MeCp adsorbed on Ir(211); rev-vdW-DF2; shortest interfacial C–Ir bond, adsorbate C to surface Ir: 2.15 Å; length of the longest C-C bond within the adsorbed species: 1.50 Å
adsorbed CNH on Al/Ir-terminated IrAl(110); rev-vdW-DF2; shortest interfacial C–Ir bond, adsorbate C to surface Ir: 1.88 Å; d(C–N) in the adsorbate: 1.20 Å; d(N–H) in the adsorbate: 1.01 Å